Simulation summary

| crystal | symmetry | system | functional | remark | result |
|---|---|---|---|---|---|
| ZnB₄Ge | #47 | - | TPSS | - | density of states within about 0.2 eV of the Fermi level 0.207 states/eV per atom |
| Mg₂WB₆ | #191 | +2% (0001) biaxial strain | PBE | - | density of states within about 0.2 eV of the Fermi level 0.261 states/eV per atom |
| Mo₂Rh | #225 | 3 GPa | PBE | - | density of states within about 0.2 eV of the Fermi level 1.068 states/eV per atom; mean Fermi velocity 3.839 10⁵ m/s |
| PtHg₄ | #229 | - | PBE | - | density of states within about 0.2 eV of the Fermi level 0.200 states/eV per atom |
| MoVS₃Te | #156 | -1.2% (0001) biaxial strain | PBE+D3(BJ) | doubtful: the average over energy may be far from the value at the Fermi level itself, and can even change the other way | density of states within about 0.2 eV of the Fermi level 0.464 states/eV per atom; spin polarisation near the Fermi level -38.69 % |
| BaSrRu₂O₆ | #123 | -1.5% (001) biaxial strain | PBE | - | density of states within about 0.2 eV of the Fermi level 0.492 states/eV per atom; energy relative to the unstrained cell 7.030 meV/atom; mean in-plane stress, positive in tension -5.596 GPa |
| ZrMoCN | #156 | [112̄0]–[11̄00] shear strain: +3.38% | vdW-DF-cx | - | density of states within about 0.2 eV of the Fermi level 0.701 states/eV per atom; mean Fermi velocity 3.188 10⁵ m/s; energy relative to the unstrained cell 6.163 meV/atom; shear stress 5.016 GPa |
| InGaNSb | P3m1 | - | r²SCAN | - | density of states within about 0.2 eV of the Fermi level 0.189 states/eV per atom |
| Sc₂Ru₃Fe₃C₂ | #115 | - | r²SCAN | - | density of states within about 0.2 eV of the Fermi level 0.745 states/eV per atom; spin polarisation near the Fermi level -29.77 %; largest spin moment on one atom 2.277 μB |
| InAsAl₂N₄ | #111 | - | r²SCAN | - | density of states within about 0.2 eV of the Fermi level 0.107 states/eV per atom |
| ZnHgTe₂ | #123 | - | r²SCAN | - | density of states within about 0.2 eV of the Fermi level 0.402 states/eV per atom; mean Fermi velocity 7.854 10⁵ m/s |
| LuGaPb | Imma | - | LDA (VWN) | - | density of states within about 0.2 eV of the Fermi level 0.586 states/eV per atom |
| MnAg | #221 | same cell size and shape as CdAg | PBEsol | - | density of states within about 0.2 eV of the Fermi level 0.612 states/eV per atom; mean Fermi velocity 6.287 10⁵ m/s; spin polarisation near the Fermi level -42.54 %; shear modulus (Hill average) 23.83 GPa; Young's modulus (Hill average) 62.07 GPa; elastic constant C11 63.57 GPa |
| Ga₃N₂As | #156 | - | r²SCAN | - | density of states within about 0.2 eV of the Fermi level 0.112 states/eV per atom |
| GeTe₃S | #8 | - | r²SCAN | - | density of states within about 0.2 eV of the Fermi level 0.266 states/eV per atom |
| BaZrTe6 | Amm2 | +1.5% biaxial strain in the (001) plane | PBEsol+D3(BJ) | - | density of states within about 0.2 eV of the Fermi level 0.440 states/eV per atom |
| TiBiFe2O6 | R3 | -2.4% uniaxial strain along [0001] | PBEsol | - | density of states within about 0.2 eV of the Fermi level 0.764 states/eV per atom; largest spin moment on one atom 3.511 μB; energy relative to the unstrained cell 2.368 meV/atom; uniaxial stress, positive in tension -2.600 GPa |
| Si₂CGe | #31 | (001) in-plane biaxial strain of -2.25%, no out-of-plane cell relaxation | GFN1-xTB (tight binding) | - | density of states within about 0.2 eV of the Fermi level 0.080 states/eV per atom; energy relative to the unstrained cell 14.65 meV/atom; mean in-plane stress, positive in tension -6.759 GPa |
| Ga₂NP | #160 | - | PBE | - | density of states within about 0.2 eV of the Fermi level 0.078 states/eV per atom |
| Co₃Sn₂ | #166 | +4.5% (0001) biaxial strain | r²SCAN | - | density of states within about 0.2 eV of the Fermi level 0.698 states/eV per atom; spin polarisation near the Fermi level -43.48 %; largest spin moment on one atom 1.548 μB |
| NaLiNbO2 | P3m1 | at 5 GPa | PBE | - | density of states within about 0.2 eV of the Fermi level 0.338 states/eV per atom |
| δ-niobium nitride | - | - | LAK | - | density of states within about 0.2 eV of the Fermi level 0.491 states/eV per atom |
| NbNi₂In | #123 | - | PW91 | - | density of states within about 0.2 eV of the Fermi level 0.729 states/eV per atom; mean Fermi velocity 3.108 10⁵ m/s |
| Fe₃Pt₂Ni | #123 | - | WC | not the ground state | density of states within about 0.2 eV of the Fermi level 1.004 states/eV per atom; spin polarisation near the Fermi level -67.18 %; largest spin moment on one atom 2.895 μB |
| NbWMoS₆ | - | isolated sheet | PBEsol | - | density of states within about 0.2 eV of the Fermi level 0.347 states/eV per atom |
| GaP (gallium phosphide) | #119 | - | MS2 | - | density of states within about 0.2 eV of the Fermi level 0.317 states/eV per atom; mean Fermi velocity 12.26 10⁵ m/s; energy relative to the zinc blende structure 490.2 meV/atom |
| Hf₂Zr₃C₅ | #166 | - | PBEsol | - | density of states within about 0.2 eV of the Fermi level 0.150 states/eV per atom |
| WSnS₄ | #156 | - | LDA | - | density of states within about 0.2 eV of the Fermi level 0.226 states/eV per atom |
| Zr₂TiS₆ | #164 | - | LDA | - | density of states within about 0.2 eV of the Fermi level 0.357 states/eV per atom |
| AuGaSe₂ | #12 | same cell size and shape as AuGaS₂ | PBE | - | density of states within about 0.2 eV of the Fermi level 0.284 states/eV per atom; mean Fermi velocity 7.394 10⁵ m/s |
| TaNbB₂ | #166 | - | rSCAN | - | density of states within about 0.2 eV of the Fermi level 0.180 states/eV per atom; mean Fermi velocity 6.133 10⁵ m/s |
| Th₂Cu | #140 | - | PBEsol | - | density of states within about 0.2 eV of the Fermi level 1.113 states/eV per atom |